DFT results

Calculations on a neutral Y vacancy (V_{Y}) (site 2 of 2) in cubic Y₂O₃ in Ia3̄, no. 206 (40 atoms per supercell) with DFT (LDA) yield a net μ_spin per cell of 3 μ_B and a largest on-site spin moment of 0.248 μ_B.
Calculations on ScIn₂N₃(100) surface in Cmc2₁, no. 36 (10.7 Å thin film) with DFT (LDA) (remark: doubtful: it includes the strain energy of another functional's geometry) yield a γ_surf of 1.57 J/m².